Computed values

formula & symmetry & method & calculated widest gap in the density of states around EF [eV] & calculated energy separation between the highest filled and lowest empty states [eV] \\
\hline
HgZn3Se3Te & P3m1 & HSE06 & 0.338 & 0.338 \\